Simulation summary

When a Zn atom (neighbours O at 1.97, 2.05, 2.14 and 2.32 Å; H at 1.65 Å; nearest metal Zn at 2.70 Å; 1.65 Å from the defect) at interstitial H (charge -1; as H on metal; nearest metals Zn at 1.6 Å, Zn at 1.8 Å, Ga at 3.0 Å, Zn at 3.4 Å and Zn at 3.4 Å) in amorphous InGaZnO4 (cooled at 3 K/ps) is calculated with HSE06 on r2SCAN geometries (remark: such values missed their lab check; a learned potential made the glass; usually not the lowest form at this charge; includes a lasting rearrangement of the glass), the ⁶⁷Zn NQCC (C_Q) is 21.4 MHz and the EFG tensor asymmetry is 0.70. When crystalline InP (F-43m) containing 6.25 Mg_In impurities per hundred In sites (1.2×10²¹ cm⁻³) (periodic doping, neutral charge state, lattice vectors held at pristine r2SCAN+rVV10 values, SOC off) is calculated with TASK on r2SCAN geometries (remark: not checked against measurements), the free holes per dopant is 1.